DFT results

Crystal, Functional, Remark, Result
"SiO₂–Al₂O₃–ZrO₂ glass (66.7 mol% SiO₂, 19 mol% Al₂O₃, 14.3 mol% ZrO₂)", DFT-r2SCAN, a learned potential made the glass, zero-frequency dielectric constant 6.03
"SiAlZrOxNy glass (Si:Al:Zr = 58:30:12, O:N = 65:35)", r²SCAN with HSE06's shift, a learned potential made the glass, calculated Tauc gap 3.89 eV; refractive index n at λ = 633 nm 1.847
"ZnO–In₂O₃–MgO glass (77.8 mol% ZnO, 11.1 mol% In₂O₃, 11.1 mol% MgO)", r²SCAN+rVV10, a learned potential made the glass, volumetric mass density 5.665 g/cm³; Young's modulus (Y) 97.0 GPa; average number of nearest neighbors per cation 4.38; average bond length 2.023 Å; energy of formation from the elements -1.70 eV per atom
amorphous Zr54Ti20Nb16La10 oxide, r²SCAN with HSE06's shift, a learned potential made the glass, calculated Tauc gap 4.41 eV; refractive index n at λ = 633 nm 2.224
"Nb₂O₅–Al₂O₃–La₂O₃ glass (37 mol% Nb₂O₅, 35 mol% Al₂O₃, 28 mol% La₂O₃)", DFT-r2SCAN, a learned potential made the glass, zero-frequency dielectric constant 18.6
amorphous C46N30Si24 at 2.791 g/cm³, r²SCAN+rVV10, a learned potential made the glass, Young's modulus (Y) 275 GPa; average coordination number 3.31; average bond length 1.629 Å; energy of formation from the elements -0.195 eV per atom; mean normal stress (positive in compression) 2.1 GPa
Si₀.₆₈B₀.₁₇La₀.₁₅O₀.₅₇N₀.₈₅ glass, r²SCAN with HSE06's shift, a learned potential made the glass, refractive index n at λ = 633 nm 1.906
amorphous Ge32As14Ga14S40, a learned potential, -, volumetric mass density 3.892 g/cm³; number density 41.61 atoms/nm³; average coordination number 3.171
Si₀.₅C₀.₅ glass (mass density 2.539 g cm⁻³), r²SCAN+rVV10, a learned potential made the glass, Young's modulus (Y) 234 GPa; average bond length 1.940 Å; energy of formation from the elements 0.244 eV per atom; mean normal stress (positive in compression) -13 GPa
S₄₁As₂₇Ge₁₈Si₁₄ glass, r²SCAN+D3, a learned potential made the glass, form. energy -0.241 eV per atom
"SiO₂–Na₂O–B₂O₃ glass (73.4 mol% SiO₂, 15.8 mol% Na₂O, 10.8 mol% B₂O₃)", r²SCAN+rVV10, a learned potential made the glass, volumetric mass density 2.252 g/cm³; average number of nearest neighbors per cation 4.11; average bond length 1.839 Å; energy of formation from the elements -2.78 eV per atom
S₄₁.₃Sb₂₄Se₂₃.₂Ge₁₁.₅ glass, r²SCAN+D3, a learned potential made the glass, calculated electronic gap not counting tail states 1.88 eV
amorphous In50Si30W20 oxide, r²SCAN with HSE06's shift, a learned potential made the glass, calculated Tauc gap 4.11 eV; refractive index n at λ = 633 nm 1.866
"Ta₂O₅–SiO₂–ZrO₂–Y₂O₃ glass (25 mol% Ta₂O₅, 39.5 mol% SiO₂, 28.9 mol% ZrO₂, 6.6 mol% Y₂O₃)", r²SCAN with HSE06's shift, a learned potential made the glass, calculated Tauc gap 5.08 eV; refractive index n at λ = 633 nm 1.936
C₁₇H₄₈N₅Si₃₀ glass (mass density 2.214 g cm⁻³), r²SCAN with HSE06's shift, a learned potential made the glass; this method failed a lab check: refractive index, refractive index n at λ = 633 nm 2.261
"La₂O₃–HfO₂–Ta₂O₅ glass (29.7 mol% La₂O₃, 55.1 mol% HfO₂, 15.2 mol% Ta₂O₅)", r²SCAN+rVV10, a learned potential made the glass, volumetric mass density 7.853 g/cm³; Young's modulus (Y) 109 GPa; average number of nearest neighbors per cation 6.64; average bond length 2.263 Å; energy of formation from the elements -3.64 eV per atom
"HfO₂–Nb₂O₅ glass (75.8 mol% HfO₂, 24.2 mol% Nb₂O₅)", r²SCAN+rVV10, a learned potential made the glass, volumetric mass density 7.200 g/cm³; Young's modulus (Y) 106 GPa; average number of nearest neighbors per cation 6.19; average bond length 2.061 Å; energy of formation from the elements -3.35 eV per atom
"SiO₂–Al₂O₃–Y₂O₃ glass (68 mol% SiO₂, 26.7 mol% Al₂O₃, 5.3 mol% Y₂O₃)", DFT-r2SCAN, a learned potential made the glass, form. energy -3.047 eV per atom
"SiO₂–ZrO₂–B₂O₃ glass (62.6 mol% SiO₂, 25.7 mol% ZrO₂, 11.7 mol% B₂O₃)", r²SCAN with HSE06's shift, a learned potential made the glass, calculated Tauc gap 6.01 eV; refractive index n at λ = 633 nm 1.622
"Ta₂O₅–Bi₂O₃–TiO₂ glass (40.7 mol% Ta₂O₅, 22 mol% Bi₂O₃, 37.4 mol% TiO₂)", r²SCAN+rVV10, a learned potential made the glass, volumetric mass density 7.360 g/cm³; Young's modulus (Y) 84.0 GPa; average number of nearest neighbors per cation 5.68; average bond length 2.061 Å; energy of formation from the elements -2.74 eV per atom
amorphous Si72N28 at 2.273 g/cm³, DFT-r2SCAN, a learned potential made the glass, zero-frequency dielectric constant 12.9
amorphous Si oxynitride with 14% N, r²SCAN with HSE06's shift, a learned potential made the glass, calculated Tauc gap 6.42 eV; refractive index n at λ = 633 nm 1.555
Fe₅₉B₃₂C₉ glass, DFT-r2SCAN, a learned potential made the glass, volumetric mass density 6.898 g/cm³; average coordination number 11.3; average bond length 2.333 Å; energy of formation from the elements 0.0625 eV per atom
"HfO₂–Al₂O₃ glass (72.6 mol% HfO₂, 27.4 mol% Al₂O₃)", r²SCAN with HSE06's shift, a learned potential made the glass, calculated Tauc gap 5.74 eV; refractive index n at λ = 633 nm 1.951
Si₀.₇₇B₀.₂₃O₀.₇₉N₀.₇₃ glass, r²SCAN+rVV10, a learned potential made the glass, volumetric mass density 2.485 g/cm³; Young's modulus (Y) 129 GPa; average number of nearest neighbors per cation 3.72; average bond length 1.642 Å; energy of formation from the elements -1.85 eV per atom
Si₀.₇₅Y₀.₂₅O₁.₂₅N₀.₄₂ glass, r²SCAN with HSE06's shift, a learned potential made the glass, calculated Tauc gap 5.06 eV; refractive index n at λ = 633 nm 1.767
amorphous As45Sb20Ge5Te30, DFT-r2SCAN, a learned potential made the glass, zero-frequency dielectric constant 27.5
"Ta₂O₅–Nb₂O₅–La₂O₃ glass (57 mol% Ta₂O₅, 34 mol% Nb₂O₅, 9 mol% La₂O₃)", r²SCAN+rVV10, a learned potential made the glass, volumetric mass density 6.232 g/cm³; Young's modulus (Y) 77.4 GPa; average number of nearest neighbors per cation 5.77; average bond length 2.021 Å; energy of formation from the elements -3.02 eV per atom
amorphous Sb40Se55S5, DFT-r2SCAN, a learned potential made the glass, zero-frequency dielectric constant 29.9
amorphous Zn50Ge26Si24 oxide, r²SCAN+rVV10, a learned potential made the glass, volumetric mass density 4.381 g/cm³; Young's modulus (Y) 79.2 GPa; average number of nearest neighbors per cation 4.32; average bond length 1.859 Å; energy of formation from the elements -2.02 eV per atom
non-crystalline Fe₆₅Ga₁₉B₁₆, DFT-r2SCAN, a learned potential made the glass, volumetric mass density 7.448 g/cm³; average coordination number 12.0; average bond length 2.519 Å; energy of formation from the elements -0.00158 eV per atom
B₂₅C₁₂H₄₂N₂₁ glass (mass density 1.959 g cm⁻³), r²SCAN+rVV10, a learned potential made the glass, Young's modulus (Y) 125 GPa; average coordination number 3.45; average bond length 1.490 Å; energy of formation from the elements -0.424 eV per atom; mean normal stress (positive in compression) 11 GPa